DFT results

cubic ordered In0.125Ga0.875As [No. 216]
functional: r2SCAN meta-GGA
optical permittivity ε_opt: 11.99
lowest zone-center optical phonon frequency: 55 cm^-1
highest zone-centre vibrational frequency including the LO shift: 280 cm^-1
Pekar factor 1/ε∞ − 1/ε_0: 0.0126

Fe2P3O10 [P21/m]
functional: HSE06, on the structure from r²SCAN+U
optical permittivity ε_opt: 4.64

scheelite-type yttrium chromate(V)
functional: HSE06, on the structure from r²SCAN+U
optical permittivity ε_opt: 4.63

rhombohedral Sr2Hf7O16 [No. 148]
functional: HSE06 hybrid DFT
optical permittivity ε_opt: 4.00
lowest zone-center optical phonon frequency: 97 cm^-1
highest zone-centre vibrational frequency including the LO shift: 794 cm^-1

anhydrite (CaSO4) [Cmcm]
functional: r2SCAN meta-GGA
optical permittivity ε_opt: 2.59
lowest zone-center optical phonon frequency: 60 cm^-1
highest zone-centre vibrational frequency including the LO shift: 1250 cm^-1
average polar-mode frequency ⟨ω⟩: 230 cm^-1
experiment: electronic permittivity 2.5 (anhydrite, polycrystal, optical frequencies)

tetragonal MgBeGe2P4 [No. 82]
functional: B3LYP
optical permittivity ε_opt: 8.72
lowest zone-center optical phonon frequency: 134 cm^-1
highest zone-centre vibrational frequency including the LO shift: 519 cm^-1

SiS2 [P21/c]
functional: r2SCAN meta-GGA
optical permittivity ε_opt: 4.36

orthorhombic Bi2Mo2O9 [No. 60]
functional: r²SCANh
optical permittivity ε_opt: 5.34
lowest zone-center optical phonon frequency: 30 cm^-1
highest zone-centre vibrational frequency including the LO shift: 1013 cm^-1

rhombohedral BiScTe3 [No. 160]
functional: r2SCAN meta-GGA
optical permittivity ε_opt: 14.77

monoclinic Sr4Ti5Si4O22 [No. 12]
functional: r²SCANh
optical permittivity ε_opt: 3.79
lowest zone-center optical phonon frequency: 78 cm^-1
highest zone-centre vibrational frequency including the LO shift: 1163 cm^-1

tetragonal Ag2BeGeSe4 [No. 82]
functional: r²SCANh
optical permittivity ε_opt: 7.23
lowest zone-center optical phonon frequency: 28 cm^-1
highest zone-centre vibrational frequency including the LO shift: 486 cm^-1

orthorhombic magnesium orthostannate (Mg2SnO4) [No. 36]
functional: r²SCAN0
optical permittivity ε_opt: 3.22
lowest zone-center optical phonon frequency: -23 cm^-1
highest zone-centre vibrational frequency including the LO shift: 755 cm^-1